According to GLLB-SC, PtHgF6 (R-3) (-0.8% uniaxial strain along [0001]) has a calculated minimum direct band gap of 3.265 eV.
At the r2SCAN meta-GGA level, Ta4Ru (I4/m) shows a unit cell dimension a of 7.292 angstrom, a lattice constant c of 3.200 angstrom, a density ρ of 16.10 g/cm^3 and an average nearest-neighbor distance of 2.766 angstrom.
At the r2SCAN meta-GGA level, BCuHgTe$_{4}$Zn (I$\bar{4}$) shows a volume per atom of 26.3 Å^3/atom.
At the SG4 level, Sr2Pd2Ag (C2/c) shows a heat of formation of -0.43 eV per atom.
According to HISS, Cu$_{3}$Pd$_{4}$Sn$_{2}$ (C2/m) has a calculated E$_{g}$ of 0.00 eV.
At the LAK level, Al$_{4}$Pd$_{2}$Sc$_{3}$ (P$\bar{6}$) (remark: doubtful: it includes the strain energy of another functional's geometry) shows a heat of formation of -0.71 eV per atom.
At the HSE06 hybrid DFT level, Li9Mg2CdO3 (P-3m1) shows a calculated E$_{g}$ of 0.00 eV.
At the MACE-MPA-0 (machine-learned potential) level, AlFeMnRu (F$\bar{4}$3m) (remark: not the ground state) shows an aggregate compressional wave velocity V$_{P}$ of 6.186 km s⁻¹, a S-wave velocity of the polycrystalline material of 3.322 km s⁻¹ and an elastic-constant Debye temperature T$_{D}$ of 471.3 K.
According to r2SCAN meta-GGA, ordered AlAs$_{0.2}$Sb$_{0.8}$ (I$\bar{4}$) has a B$_{0}$ of 59 GPa.
At the mTASK level, MgLu2B6 (P63/mmc) shows a density of states within about 0.4 eV of the Fermi energy of 0.210 states/eV per atom.
At the GGA-PBEsol level, Ni6Al5Ge (Cmmm) shows a heat of formation of -0.61 eV per atom.
According to GGA-PBEsol, GeTe$_{3}$Tl (P2$_{1}$/m) (at 0.5 GPa) (remark: doubtful: the cells may differ in a second way, such as a distortion that only some of them made, so their differences needn't come from the stated change) has a density of states within about 0.2 eV of the Fermi energy of 0.391 states/eV per atom.
At the DFT-LDA level, SnBr2 (Pnma) (+3% uniaxial strain along [001], other dimensions held) shows a m$_{e}$* of 0.45 m_e.
According to SCAN+rVV10, Al$_{4}$GaInSe$_{6}$ (Cm) (+1.12% shear strain between [010] and [001]) has a reciprocal of the direction-averaged inverse hole effective mass of 1.344 m_e.
At the BEEF-vdW level, FeMo$_{2}$Pt$_{9}$ (P4/mmm) shows a magnetic moment of 0.52 μB/atom.
According to HSE06+D3, Br$_{2}$H$_{6}$SSe (R3m) (+0.5% biaxial strain in the (0001) plane) has a calculated minimum direct band gap of 5.540 eV.